Q: What does rVV10 give for a two-dimensional (2D) nanosheet of BSe (boron monoselenide) (2L, θ = 180°, Se atop B)?
A: The bilayer binding energy is 0.345 J/m2.